Simulation summary

With PBEsol, we obtain for V3N2 (R-3c) a density of states within about 0.4 eV of the Fermi level of 0.694 states/eV per atom.